Calculated properties

cesium hexafluorosilicate (No. 225) was studied in r2SCAN+D3(BJ)-ATM, where its calculated band gap Eg equals 8.18 eV.
Within HSE06, h-BN (P63/mmc) is found to have a calculated band gap Eg of 4.76 eV. Measurements on BN (P63/mmc) find a band gap of 5.96 eV (hexagonal, indirect).
GaAl3As4 (R3m) was studied in LAK, where its calculated band gap Eg equals 2.05 eV. When Ga0.25Al0.75As (alloy, F-43m) is measured, the band gap is 2.0 eV (300 K, indirect, Schottky barrier photoresponse).
MgZnO2 (P3m1) (+0.8% biaxial strain in the (0001) plane) was studied in PBEsol, where its calculated band gap Eg equals 1.50 eV. Measurements on Mg0.5Zn0.5O (alloy) find a band gap of 4.5 eV (film).
8H-zinc sulfide (-1.5% biaxial strain parallel to (10-10), zero out-of-plane strain) was studied in PBE, where its calculated band gap Eg equals 2.15 eV. As measured, unstrained ZnS (8H, P63mc) has a band gap of 3.83 eV.
HgCdS2 (No. 160) was studied in HSE06@PBE, where its calculated band gap Eg equals 0.97 eV.
Within LDA, Sn3TiS2Se6 (No. 156) (at 3 GPa) is found to have a calculated band gap Eg of 0.00 eV.
Al5Cu6 (No. 15) (biaxially strained by +1% in the (001) plane) was studied in r2SCAN, where its calculated band gap Eg equals 0.00 eV.
A 2D sheet of BiAgPCl (under an in-plane biaxial strain of +2%) was studied in LDA (remark: doubtful: the gap is so narrow that the bands may be crossed or inverted), where its calculated band gap Eg equals 0.10 eV.
chalcopyrite copper aluminum ditelluride (-1.2% [110] uniaxial strain) was studied in HSE06, where its calculated band gap Eg equals 1.97 eV. As measured, unstrained CuAlTe2 (I-42d) has a band gap of 2.06 eV (approximate).
Within HSE03, LuYSi2O7 (No. 5) (cell parameters taken from LuScSi2O7) is found to have a calculated band gap Eg of 6.60 eV.
Mo3WSe8 (No. 25) (biaxially strained by -3.6% in the (010) plane) was studied in HSE06@PBE, where its calculated band gap Eg equals 1.33 eV.
Within PBEsol, Zr2Ba2N3F3 (No. 99) is found to have a calculated band gap Eg of 0.00 eV.
Within PBE, AuCu3-type In3Sc (-3.6% [111] uniaxial strain) is found to have a calculated band gap Eg of 0.00 eV.
barium indium niobate (No. 123) (at 12 GPa) was studied in PBE (remark: doubtful), where its calculated band gap Eg equals 0.00 eV.
pyrochlore lutetium titanate (biaxially strained by -1% in the (001) plane) was studied in HSE06, where its calculated band gap Eg equals 4.08 eV.